{"compound": "gas-phase DEA reaction IrCl2 + e⁻ → IrCl + Cl⁻", "method": "ωB97M-V//ωB97X-D3(BJ)", "remark": "not checked against measurements", "0 K thermochemical threshold energy [eV]": 0.33}
{"compound": "the aqueous reaction Si(OH)(NH2)2(NHSiH3) + H2SO4 → SiH3(NH2) + Si(OH)(NH2)2(OS(O)2(OH))", "system": "undissociated molecules at 1 mol/L in pure water, no explicit solvent", "method": "LC-ωPBE-D3(BJ)/SMD//B3LYP-D4", "remark": "checked against only a few measurements", "G(products) − G(reactants) at 25 °C [kJ/mol]": -105.2}
{"compound": "alpha-germanium telluride", "space_group": "R3m, No. 160", "system": "Au at the Ge position", "method": "DD-RSH-CAM + a hydrogenic model with r²SCAN's band mass", "remark": "spin-orbit coupling matters here, and is left out; less sure for a partly filled d or f shell; this method missed its lab check", "E(0/-1) - E_VBM [eV]": 0.00, "E_CBM - E(0/-1) [eV]": 0.55}
{"compound": "neutral B atom interacting with a neutral Cs atom in vacuum", "system": "lowest electronic state found, the interaction energy over the bare nuclei's repulsion", "method": "scalar-relativistic r²SCAN", "remark": "not checked against measurements", "screening function χ at an internuclear separation of 0.6 Å": 0.0550, "screening function χ at an internuclear separation of 0.7 Å": 0.0396, "screening function χ at an internuclear separation of 0.8 Å": 0.0295, "screening function χ at an internuclear separation of 0.9 Å": 0.0224, "screening function χ at an internuclear separation of 1 Å": 0.0170, "screening function χ at an internuclear separation of 1.1 Å": 0.0126}
{"compound": "reaction CH3NCH2* → CH3NCH* + H* on Si-terminated ZrSi2(021) (axes c < a < b)", "method": "rev-vdW-DF2", "remark": "not checked against measurements", "reaction energy at infinite separation of the adsorbed species [eV]": -0.29}
{"compound": "amorphous ternary oxide containing indium and gallium in a mole ratio of 3 to 1", "system": "O atom (bonded to 3 In and 1 Ga; 3.26 Å from the defect) at an O vacancy (charge 0; the missing O was bonded to 2 In and 1 Ga; nearest metals Ga at 1.6 Å, In at 2.2 Å, In at 2.6 Å, Ga at 3.0 Å and In at 3.6 Å)", "method": "HSE06 on r²SCAN geometries", "remark": "such values missed their lab check; a learned potential made the glass", "nuclear quadrupole coupling constant C_Q of ¹⁷O [MHz]": 4.72}
{"compound": "PF* → F* + P* on Co(0001)", "method": "r²SCAN+rVV10//rev-vdW-DF2", "remark": "not checked against measurements", "reaction energy at infinite separation of the adsorbed species [eV]": -0.49}
{"compound": "amorphous Si3N4 with 4.3×10¹⁴ cm⁻² NH2 and 4.3×10¹⁴ cm⁻² NH", "system": "full inhibitor layer of 1-octanethiol (bound by OctSH + NH2* → C8H17S* + NH3), 1.16 nm² cell, 3.4 molecules per nm²", "method": "r²SCAN+rVV10", "remark": "one patch of a glass that a learned potential made; the slab has a lower form; this layer may not form", "slab HOMO energy vs. vacuum [eV]": -5.06, "conduction band minimum of the slab relative to vacuum [eV]": -1.25}
{"compound": "amorphous multicomponent oxide with In, Ga and Zn cations in a mole ratio of 5:1:3", "system": "In atom (bonded to 6 O at 2.13 to 2.47 Å), defect-free, quenched sample 4", "method": "r2SCAN meta-GGA", "remark": "such values missed their lab check, which had only other elements; a learned potential made the glass", "quadrupole coupling constant C_Q of ¹¹⁵In [MHz]": 228, "ηQ": 0.45}
{"compound": "model SiOCH: methylated a-SiO2, 2.8 Si-CH3 nm⁻², 1.4 OH nm⁻²", "system": "reaction C-H* + RuO4 → C-(RuO4·H)* at a full inhibitor layer of HCOOH (bound by HCOOH + OH* → CHO2* + H2O; 1.4 per nm²), less one molecule per cell,, 1.45 nm² cell, gas at 10 Pa", "method": "transition-state theory on ωB97M-V//r²SCAN+rVV10", "remark": "not checked against measurements; its electronic state is in doubt; one patch of a glass that a learned potential made; the product can fall back, so it assumes a further step that takes 1 s; the slab may have a lower form; with estimated vibrations", "log10 of the site-normalized net reaction rate in s⁻¹ at 150 °C, with competing channels neglected": -9.0, "log10 of the site-normalized net reaction rate in s⁻¹ at 250 °C, with competing channels neglected": -7.3, "log10 of the site-normalized net reaction rate in s⁻¹ at 350 °C, with competing channels neglected": -6.1}
{"compound": "zinc-blende silicon carbide", "system": "interstitial Mg atom, in the lowest form on its migration path", "method": "DFT (PBEsol)", "remark": "not checked against measurements", "elastic dipole P at charge +2, Fermi level at the valence band maximum, with Pij = P δij (positive for expansion of the host) [eV]": 18.8}
{"compound": "initially bare NiAl(110), after adsorbing 1.1 Br per nm²", "system": "reaction HBr(g) → Br(surface) + 1/2 H2(g), 0.92 nm² cell", "method": "RPBE//r²SCAN+rVV10", "remark": "r2SCAN+rVV10 missed its lab check", "mean ΔE_rxn from zero up to this coverage [eV]": -0.75}